First-principles data

Ge1 Te5 Y5 (space group C2/m, no. 12) by r2SCAN+rVV10 => net moment 0.0 μB per atom